{"compound": "corundum (Al2O3)", "system": "complex of the H interstitial and C substituting for O, M_tot = 0 μ_B at q = +1, M_tot = 1 μ_B at q = 0", "method": "DFT-r2SCAN", "remark": "a lower electronic state was found; one vibration describes it poorly; such values missed their lab check", "SHR in charge state +1, from the geometry of charge state 0": 22, "effective mode energy in charge state +1, one-dimensional +1/0 configuration coordinate [meV]": 61, "SHR in charge state 0, from the geometry of charge state +1": 70, "effective mode energy in charge state 0, one-dimensional +1/0 configuration coordinate [meV]": 61}